| Compound | Symmetry | Functional | Formation energy [eV per atom] |
|---|---|---|---|
| La₃CoAl₂O₉ | P-3m1 | r2SCAN+U | -3.32 |
| Sr3Ca4Sn3N2 | Cmmm | r2SCAN | -0.87 |
| AgSn2Sb | R-3m | r2SCAN+rVV10 | 0.11 |
| Sc₃NiPd | P2₁/m | r2SCAN | -0.55 |
| K2MgWO2(PO4)2 | P1 | r2SCAN | -2.57 |
| HfZr12Al3 | P4/mmm | r2SCAN | -0.20 |
| SrLa2SnO | P4/mmm | r2SCAN+rVV10 | -1.67 |
| Ni2Sb3 | R-3c | r2SCAN | -0.18 |